Simulation summary

| Formula | Symmetry | Case | Theory | Remark | Result |
|---|---|---|---|---|---|
| clean strained-Ge (001) surface (2×1, −1.5% in-plane strain) | - | reaction SiHCl3(g) → SiHCl2* + Cl* (dissociative adsorption; the two halves go to the two atoms of one dimer) at whichever two nearby dimer atoms give the lowest path (bare Ge and bare Ge), lateral cell area of 2.48 nm² | r2SCAN+rVV10 | - | zero-point correction to the activation barrier (from the adsorbed state) -0.02 eV; zero-point correction to the transition-state energy (relative to the separated reactants) -0.01 eV; zero-point correction to the adsorption energy before reaction 0.01 eV; zero-point correction to the reaction energy (from the separated reactants to the product) 0.01 eV |
| SiHI(ads) → SiI(ads) + H(ads) on CoSi(100) with mixed Co/Si termination | - | - | harmonic transition-state theory on rev-vdW-DF2 | this method missed its lab check on barriers | log10 of the backward rate constant in s⁻¹ (300 °C, per site at unit coverages) 12.7 |
| beta-Si3N4 | P63/m | B on Si's site next to O on N's site, charge -1, spin 1/2, on the N site with 3 Si at a mean 1.74 Å, about C1 symmetry | PBEsol on HSE06 geometries | this charge is never the stable one | net spin on all the B atoms 0.44 electrons; net spin on all the N atoms 0.27 electrons; net spin on all the O atoms 0.01 electrons; net spin on all the Si atoms 0.28 electrons |
| intermetallic Y5Ir2 | C2/c, #15 | relaxed using the r2SCAN functional, b the shortest axis and a the longest | r2SCAN+SOC + Boltzmann transport with a constant mean free path | the same calculation in r2SCAN missed its lab check; a component's sign depends on the scattering that is assumed | ordinary weak-field Hall coefficient at 295 K (negative if electron-like) (averaged over directions) -1.27 ×10⁻¹⁰ m³/C |